First-principles data

LaHAt2 [P63/mmc] was studied in r2SCAN+rVV10, where its computed energy band gap equals 3.02 eV.

A random alloy of Ba4Nb1.5Ta0.5O9 [P63/m, no. 176] was studied in HSE06 hybrid DFT, where its computed energy band gap equals 5.23 eV.